LAK on r2SCAN geometries predicts that an O atom (neighbours Zn at 1.88 Å (which has 3 O), Zn at 1.93 Å (4 O), In at 2.01 Å (4 O); 3.39 Å from the defect) at an O vacancy (charge +2; the missing O was bonded to 2 In and 1 Zn; nearest metals Zn at 2.8 Å, In at 2.9 Å, Zn at 3.2 Å, In at 3.3 Å and Ga at 3.6 Å) in InGaZnO₄ (amorphous, low density, 5.53 g/cm³) (remark: such values missed their lab check; a learned potential made the glass; the sign means little, as η is near 1) has a ¹⁷O C_Q of -3.36 MHz and an asymmetry ηQ of the quadrupole coupling tensor of 0.94.

r²SCAN predicts that an O atom (bonded to 1 In, 1 Ga and 1 Zn; to 1 In, 1 Ga and 2 Zn without the defect; 3.30 Å from the defect) at interstitial H (charge +1; as a hydroxyl; nearest metals In at 2.5 Å, Ga at 2.7 Å, In at 2.7 Å, In at 2.9 Å and Ga at 2.9 Å) in non-crystalline In–Ga–Zn oxide with [In]:[Ga]:[Zn] = 2:1:2 (remark: such values missed their lab check; a learned potential made the glass) has a ¹⁷O C_Q of 4.89 MHz and an asymmetry ηQ of the quadrupole coupling tensor of 0.57.

LAK on r2SCAN geometries predicts that an O atom (bonded to 2 In and 2 Zn at 2.03 to 2.37 Å) in non-crystalline In–Ga–Zn oxide with [In]:[Ga]:[Zn] = 5:1:3 (defect-free, melt-quenched sample 1) (remark: such values missed their lab check; a learned potential made the glass; the sign means little, as η is near 1) has a ¹⁷O C_Q of -2.69 MHz.